* HfSnS<sub>2</sub>Se<sub>2</sub> (space group Pm), neutral Se-on-S antisite defect (next to 1 Hf and 2 Sn), 24-atom cell, μ<sub>i</sub> = μ<sub>i</sub>(pure element): PET-OMAD-S+D3(BJ) (machine-learned potential) energy of formation 0.42 eV
* PdNiSi2 (space group Pmc21): PBEsol E<sub>form</sub> -0.60 eV/atom
* ZnGeCSe (space group R3m): PET-OMAD-S (machine-learned potential) bulk modulus K 102 GPa
* NbP(11-20) surface (space group P-6m2), 4.9 Å thin film: PBEsol surface energy σ 2.57 J m-2
* GaAlNAs(11-20) surface (space group P3m1), 3.6 Å thin film: LDA (remark: doubtful: it includes the strain energy of another functional's geometry) surface energy σ 0.35 J m-2
* Ta<sub>2</sub>Si (space group Ibam), at a (100) biaxial strain of -1%: PBE near-Fermi-level density of states (DOS, window half-width ≈ 0.4 eV) 0.566 states/eV per atom
* Cu4InGa3O8 (space group P2/m): SevenNet-0 (machine-learned potential) bulk modulus K 141 GPa
* Mo<sub>2</sub>Ga<sub>5</sub>(100) surface (space group P4/mbm), 13.7 Å thin film: LDA work function Φ 4.79 eV
* In<sub>2</sub>GaAlSb<sub>4</sub>(010) surface (space group Cm), 9.1 Å thin film: r²SCAN electron affinity (EA) 3.86 eV
* CdI<sub>2</sub> (space group R3m), 2D sheet, thickness of 3 layers: r2SCAN+rVV10 CBM effective mass 0.45 m0
* WNbSi<sub>4</sub> (space group C2/m), neutral Si-on-W antisite defect, 36-site supercell: r²SCAN near-Fermi-level density of states (DOS, window half-width ≈ 0.4 eV) 0.221 states/eV per atom
* PdPtTe<sub>2</sub>(001) surface (space group C2/m), 20.3 Å thin film: PBE near-Fermi-level density of states (DOS, window half-width ≈ 0.2 eV) 0.555 states/eV per atom
* Mn<sub>2</sub>AlB<sub>2</sub> MAB phase: LDA net magnetization 0.04 Bohr magnetons per atom
* GeSiO4 (space group P21/c), (001) surface, 4.7 Å film: PBEsol valence band maximum below the vacuum level 8.25 eV
* L12 Zr<sub>3</sub>Al(111) surface, 10.1 Å thin film: r²SCAN (remark: doubtful: it includes the strain energy of another functional's geometry) surface energy σ 1.81 J m-2
* Fe3CoPdNi (space group Cm), (010) surface, 7.2 Å film: r²SCAN net magnetization 1.96 Bohr magnetons per atom